With DFT (r2SCAN), we obtain for Hf2Ni3Si4 in Cmce a single-crystal elastic constant C11 of 310 GPa, a single-crystal elastic constant C12 of 112 GPa, a single-crystal elastic constant C13 of 126 GPa, a single-crystal elastic constant C22 of 354 GPa, a single-crystal elastic constant C23 of 117 GPa and a single-crystal elastic constant C33 of 361 GPa.

Calculations on BaCuSn2 in Cmcm with DFT (r2SCAN) yield a single-crystal elastic constant C11 of 65.1 GPa, a single-crystal elastic constant C12 of 34.6 GPa, a single-crystal elastic constant C13 of 33.3 GPa, a single-crystal elastic constant C22 of 84.5 GPa, a single-crystal elastic constant C23 of 42.7 GPa and a single-crystal elastic constant C33 of 91.0 GPa.

With DFT (r2SCAN), we obtain for AgCrHfS4 in Imma a single-crystal elastic constant C11 of 118 GPa, a single-crystal elastic constant C12 of 52.5 GPa, a single-crystal elastic constant C13 of 66.2 GPa, a single-crystal elastic constant C22 of 146 GPa, a single-crystal elastic constant C23 of 68.8 GPa and a single-crystal elastic constant C33 of 101 GPa.

With r²SCAN+U, we obtain for Y2TiVO6 in P21/c a single-crystal elastic constant C11 of 295 GPa, a single-crystal elastic constant C12 of 151 GPa, a single-crystal elastic constant C13 of 109 GPa, a single-crystal elastic constant C22 of 331 GPa, a single-crystal elastic constant C23 of 124 GPa and a single-crystal elastic constant C33 of 292 GPa.

With DFT (r2SCAN), we obtain for Ag2PbO2 in C2/c a single-crystal elastic constant C11 of 89.9 GPa, a single-crystal elastic constant C12 of 40.3 GPa, a single-crystal elastic constant C13 of 61.0 GPa, a single-crystal elastic constant C22 of 51.4 GPa, a single-crystal elastic constant C23 of 36.4 GPa and a single-crystal elastic constant C33 of 83.9 GPa.

With DFT (r2SCAN), we obtain for YPt4CuGa2 in R-3m a single-crystal elastic constant C11 of 253 GPa, a single-crystal elastic constant C12 of 153 GPa, a single-crystal elastic constant C13 of 110 GPa, a single-crystal elastic constant C33 of 154 GPa, a single-crystal elastic constant C44 of 44.7 GPa and a single-crystal elastic constant C14 of -18.0 GPa.

Calculations on graftonite-type ferrous phosphate with r²SCAN+U yield a single-crystal elastic constant C46 of 6.9 GPa.

Calculations on MnFeB in Cmcm with DFT (r2SCAN) yield a single-crystal elastic constant C44 of 133 GPa, a single-crystal elastic constant C55 of 171 GPa and a single-crystal elastic constant C66 of 126 GPa.